DFT results

Formula  Symmetry  Theory  Fractional change in magnetic moment per fractional change in volume  Bulk modulus B [GPa]
Zr5Mn4Zn  P4/mmm  r2SCAN  0.78  88.4
TiVAs2  P-3m1  r2SCAN  1.32  103
MnNi₅Ga₂  I4/mmm  r2SCAN  0.99  177
Hf₃Zr₃VBi₂  P6̄2m  r2SCAN  4.02  102